First-principles data

## gaseous Cu2(C10H19N2)2 in the saturated vapor over solid Cu2(C10H19N2)2 (C10H19N2 has SMILES CC(C)(C)N=C1CCC(C)(C)[N-]1), molecular crystal, space group P21/c, 2 formula units per primitive cell
PBE0-D4//rev-vdW-DF2 results
remark: the same calculation in rev-vdW-DF2 missed its lab check on differences between like compounds; melting and decomposition are ignored; this method overstates metal-organics' vapor pressures, on average over tenfold; a very soft mode may overstate the entropy and pressure
vapour-phase mole fraction at the temperature where the vapour pressure reaches 1 Torr: 1

## gaseous Ga2(dmae)2Cl4 in the saturated vapor over solid Ga2(dmae)2Cl4, molecular crystal, space group P21/c, 2 formula units per primitive cell
PBE0-D4//rev-vdW-DF2 results
remark: the same calculation in rev-vdW-DF2 missed its lab check on differences between like compounds; melting and decomposition are ignored; this method overstates metal-organics' vapor pressures, on average over tenfold
vapour-phase mole fraction at the temperature where the vapour pressure reaches 1 Torr: 0.74